| Formula | Space group | Functional | Number of electrons outside the atoms per formula unit |
|---|---|---|---|
| Dy₃Ni₆Si₂ | Im3̄m | r2SCAN | 0.17 |